DFT results

CH3N(C)CHC(ads) on Co(0001) was studied in rev-vdW-DF2, where its d(C_ads–Co_surf), shortest equals 1.85 angstrom, its length of the C–C bond in the adsorbed state equals 1.39 angstrom, its longest C–H bond in the adsorbed species equals 1.10 angstrom and its longest C–N bond in the adsorbed species equals 1.46 angstrom. A C_Si-Zn_Si pair in diamond cubic silicon in Fd-3m (spin-polarized, total moment 1 μB at charge state -1 and 0 μB at charge state -2) was studied in DFT-HSE06 (remark: such values missed their lab check), where its photoluminescence linewidth at 0 K for recombination of a conduction-band electron with the defect in charge state -1 equals 0.16 eV.